Computed values

tetragonal HgCd2S3 (No. 119), +2% biaxial strain parallel to (001), zero out-of-plane strain by r²SCAN -> strain energy 7.046 meV per atom, avg. in-plane stress (+ = tension) 2.318 GPa
Mo2SSe3 (P-3m1), +1.6% biaxial strain in the (0001) plane, other dimensions held by PET-OMat-S+D3(BJ) (machine-learned potential) -> strain energy 6.972 meV per atom, avg. in-plane stress (+ = tension) 3.537 GPa
rhombohedral Ru4GeSi3 (No. 146), +1.5% strain along the [0001] axis, no transverse cell relaxation by GGA-PBE -> strain energy 3.233 meV per atom, σ (uniaxial, tension positive) 5.145 GPa
Mg2Cu2SiGeO8 (Imm2), +2.4% biaxial strain in the (100) plane by MACE-MPA-0 (machine-learned potential) -> strain energy 11.11 meV per atom, avg. in-plane stress (+ = tension) 7.113 GPa
SnGe3Si2N8 (Pm), +3% shear strain between [001] and [010] by MACE-MPA-0 (machine-learned potential) -> strain energy 1.842 meV per atom, tangential stress 1.547 GPa
rhombohedral BiNbLi2O6 (No. 148), (11-20)-plane biaxial strain: -3% by PET-MAD-S 1.6 (machine-learned potential) -> strain energy 18.80 meV per atom, avg. in-plane stress (+ = tension) -9.307 GPa
ZnSnN2 (R3m), +2.25% biaxial strain in the (11-20) plane, other dimensions held by GGA-PBE -> strain energy 11.78 meV per atom, avg. in-plane stress (+ = tension) 5.832 GPa
Zr2GeSiS2 (P-4m2), +1.6% biaxial strain in the (001) plane, other dimensions held by BLYP -> strain energy 7.230 meV per atom, avg. in-plane stress (+ = tension) 3.872 GPa